Simulation summary

Task: estimate the AM05 result for ordered TaAs0.5P0.5 (space group Pmc2_1, no. 26) (constrained to the Mo2AsP lattice).
Answer: density of electronic states g(E) within roughly 0.2 eV on either side of the Fermi level 0.240 states/eV per atom

Task: estimate the rev-vdW-DF2 result for MoNb3C2N2 (space group P4/mmm, no. 123).
Answer: density of electronic states g(E) within roughly 0.2 eV on either side of the Fermi level 0.445 states/eV per atom

Task: estimate the rSCAN result for Zr2Al (space group I4/mcm, no. 140) (+4.5% uniaxial deformation along [100], cell otherwise fixed).
Answer: density of electronic states g(E) within roughly 0.2 eV on either side of the Fermi level 1.146 states/eV per atom

Task: estimate the rev-vdW-DF2 result for CoNiW2P4 (space group P-3m1, no. 164).
Answer: density of electronic states g(E) within roughly 0.2 eV on either side of the Fermi level 0.332 states/eV per atom

Q: What does HSE06 hybrid DFT give for alpha-tantalum hemicarbide (-0.8% (11-20) biaxial strain)?
A: The density of electronic states g(E) within roughly 0.2 eV on either side of the Fermi level is 0.205 states/eV per atom, the strain energy per atom is 2.882 meV/atom and the average in-plane stress (tensile positive) is -4.453 GPa.

Q: What does AM05 give for B2PBi (space group R3m, no. 160)?
A: The density of electronic states g(E) within roughly 0.2 eV on either side of the Fermi level is 0.044 states/eV per atom.

Q: What does DFT (PBEsol) give for CaLaSi2 (space group Cmcm)?
A: The density of electronic states g(E) within roughly 0.2 eV on either side of the Fermi level is 0.575 states/eV per atom, the GH is 42.64 GPa, the Hill-averaged Young's modulus is 102.9 GPa, the Poisson's ratio from the Hill-averaged bulk and shear moduli is 0.206, the longitudinal sound speed in the polycrystalline material is 5.321 km/s and the S-wave velocity of the polycrystalline material is 3.236 km/s.

Q: What does HSE06 hybrid DFT give for CaVO2H (space group P4/mmm, no. 123) (remark: not the ground state; doubtful)?
A: The density of electronic states g(E) within roughly 0.2 eV on either side of the Fermi level is 0.251 states/eV per atom.

Q: What does HSE06 hybrid DFT give for Pb4CGe3 (space group Amm2, no. 38) (remark: doubtful)?
A: The density of electronic states g(E) within roughly 0.2 eV on either side of the Fermi level is 0.257 states/eV per atom.

Q: What does HSE06 hybrid DFT give for Nb3MoRu2 (space group Cmmm)?
A: The density of electronic states g(E) within roughly 0.2 eV on either side of the Fermi level is 0.414 states/eV per atom.

Q: What does TM give for Ca2RhAl3 (space group R-3m, no. 166)?
A: The density of electronic states g(E) within roughly 0.2 eV on either side of the Fermi level is 0.494 states/eV per atom.

Q: What does r2SCAN+rVV10 give for ZnCo3Ge2 (space group P6/mmm, no. 191)?
A: The density of electronic states g(E) within roughly 0.2 eV on either side of the Fermi level is 0.557 states/eV per atom, the spin polarization P close to the Fermi level is -37.02 % and the highest spin moment of any atom is 0.791 μB.

Task: estimate the r2SCAN meta-GGA result for CaCuRuSi2 (space group I-4m2, no. 119).
Answer: density of electronic states g(E) within roughly 0.2 eV on either side of the Fermi level 0.521 states/eV per atom

Q: What does PBEsol+SOC give for HfPd2Cu (space group I4/mmm, no. 139)?
A: The density of electronic states g(E) within roughly 0.2 eV on either side of the Fermi level is 0.375 states/eV per atom.

Q: What does LDA (VWN) give for PtPd (space group I4_1/amd, no. 141)?
A: The density of electronic states g(E) within roughly 0.2 eV on either side of the Fermi level is 1.993 states/eV per atom and the average band velocity magnitude at EF is 2.807 10⁵ m/s.

Task: estimate the PBEsol+D3(BJ) result for Sr3CuAg2As3 (space group R32).
Answer: density of electronic states g(E) within roughly 0.2 eV on either side of the Fermi level 0.191 states/eV per atom

Task: estimate the r2SCAN meta-GGA result for V2B3 (space group Cmcm, no. 63) (+2% (001) biaxial strain).
Answer: density of electronic states g(E) within roughly 0.2 eV on either side of the Fermi level 0.398 states/eV per atom, strain energy per atom 13.65 meV/atom and average in-plane stress (tensile positive) 12.70 GPa

Q: What does DFT-LDA give for vanadium aluminum carbide MAX phase (-1% (11-20) biaxial strain)?
A: The density of electronic states g(E) within roughly 0.2 eV on either side of the Fermi level is 0.531 states/eV per atom, the strain energy per atom is 3.189 meV/atom and the average in-plane stress (tensile positive) is -4.422 GPa.

Task: estimate the DFT-LDA result for ScInZr2O4 (space group Cmmm, no. 65).
Answer: density of electronic states g(E) within roughly 0.2 eV on either side of the Fermi level 0.409 states/eV per atom

Q: What does r2SCAN meta-GGA give for MnSnS4 (space group P2/m) (+4.5% shear strain between [010] and [001])?
A: The density of electronic states g(E) within roughly 0.2 eV on either side of the Fermi level is 0.044 states/eV per atom, the spin polarization P close to the Fermi level is 35.68 % and the highest spin moment of any atom is 3.203 μB.

Q: What does optB88-vdW give for Na2TiCrS4 (space group P2/m, no. 10) (constrained to the Na2TiCrSe4 lattice) (remark: doubtful)?
A: The density of electronic states g(E) within roughly 0.2 eV on either side of the Fermi level is 0.451 states/eV per atom.

Task: estimate the DFT (PBEsol) result for hexagonal close-packed ruthenium (-1.5% strain applied along the [0001] axis).
Answer: density of electronic states g(E) within roughly 0.2 eV on either side of the Fermi level 0.768 states/eV per atom, average band velocity magnitude at EF 6.703 10⁵ m/s and axial stress under uniaxial loading (tensile positive) -9.209 GPa

Task: estimate the HISS result for Sr2CuIn3 (space group Cm) (on the lattice of Sr2AuIn3).
Answer: density of electronic states g(E) within roughly 0.2 eV on either side of the Fermi level 0.400 states/eV per atom

Task: estimate the r2SCAN meta-GGA result for Ba2CoAgC (space group P4/mmm, no. 123) (at 1.5 GPa).
Answer: density of electronic states g(E) within roughly 0.2 eV on either side of the Fermi level 0.538 states/eV per atom